Computed values

r2SCAN predicts that MoSb2Se (P21/c) has a volumetric mass density of 6.84 g/cm^3, an energy above the convex hull of competing phases of -34 meV atom⁻¹, an atomisation energy per atom of 3.63 eV atom⁻¹ and a density of states at the Fermi level of 0.22 per eV per atom.
r2SCAN predicts that Nd2Cu3Ga5 (P-4m2) has a volumetric mass density of 7.62 g/cm^3, an energy above the convex hull of competing phases of 23 meV atom⁻¹ and a density of states at the Fermi level of 0.34 per eV per atom.
PBEsol gives Zr4SiN2 (Cmcm) a volumetric mass density of 6.66 g/cm^3, an energy above the convex hull of competing phases of 57 meV atom⁻¹ and a density of states at the Fermi level of 0.43 per eV per atom.
r2SCAN+rVV10 predicts that ordered K0.5Na1.5Al2S3 (C2/m) has a volumetric mass density of 2.23 g/cm^3, an energy above the convex hull of competing phases of 27 meV atom⁻¹ and an atomisation energy per atom of 3.99 eV atom⁻¹.
Experiment gives Pd2Al (Pnma) a density of 9.339 g/cm³ (X-ray). r2SCAN predicts that Pd2Al (Cmmm) has a volumetric mass density of 9.20 g/cm^3, an energy above the convex hull of competing phases of 99 meV atom⁻¹, an atomisation energy per atom of 4.66 eV atom⁻¹ and a density of states at the Fermi level of 0.26 per eV per atom.
r2SCAN+rVV10 gives ordered Cd0.8Zn0.2Te (R3m) a volumetric mass density of 5.75 g/cm^3, an energy above the convex hull of competing phases of 14 meV atom⁻¹ and an atomisation energy per atom of 2.46 eV atom⁻¹.
HSE06 gives BaNd2NiO5 (Immm) a volumetric mass density of 7.06 g/cm^3 and an energy above the convex hull of competing phases of -4 meV atom⁻¹.
r2SCAN predicts that La35LuMo6O72 (P1) has a volumetric mass density of 6.19 g/cm^3, an energy above the convex hull of competing phases of 13 meV atom⁻¹ and an atomisation energy per atom of 6.77 eV atom⁻¹.